Computed values

Task: estimate the harmonic phonons in HSE06 (as a correction to r2SCAN's) result for aluminium vanadate (Cmcm, No. 63).
Answer: 1D u_rms (V, 298 K, HSE06) 0.057 Å and vanadium phonon band centre (HSE06 hybrid functional) 437 cm⁻¹